DFT results

Compound; Space group; Case; Functional; Remark; Formation energy [eV]
PdPbCs2Cl6; Fm-3m; O_i^{×}, 40 atoms per supercell, pure elements as reference; HSE06; doubtful: it includes the strain energy of another functional's geometry; 0.98